Computed values

polar orthorhombic (Pca21) ZrO2 with Ge on 6.25% of the cation sites and Ti on 6.25% of the cation sites (zero pressure, one Zr28Ge2Ti2O64 SQS) was studied in r2SCAN+rVV10 (remark: the polar phase is strongly distorted), where its Q_Bader(Ge), mean equals 2.53 e, its Q_Bader(Zr), mean equals 2.69 e, its Q_Bader(Ti), mean equals 2.36 e and its Q_Bader(O), mean equals -1.33 e.